Simulation summary

Within r²SCAN, N substituting for C in Ge2C [I-4m2] (10% N) (remark: doubtful: the average over energy may be far from the value at the Fermi level itself, and can even change the other way) is found to have an average DOS within approximately ±0.4 eV of the Fermi level of 0.109 states/eV per atom.

Ga substituting for Zn in Zr3Pd3Zn2Al [Cm] (1 in 12) was studied in r²SCAN+SOC, where its average DOS within approximately ±0.4 eV of the Fermi level equals 0.606 states/eV per atom.

Rhodium incorporated on the gallium sublattice (RhGa) in 2H-gallium arsenide (on 1 of 24 sublattice sites) was studied in GGA-PBEsol, where its ΔE_sub equals 1.64 eV.

Within SevenNet-l3i5 (machine-learned potential), zinc incorporated on the niobium sublattice (ZnNb) (site 3 of 3) in pentaniobium trisilicide [Fmmm, orthorhombic] (on 1 of 20 sublattice sites) is found to have a ΔE_sub of 1.62 eV.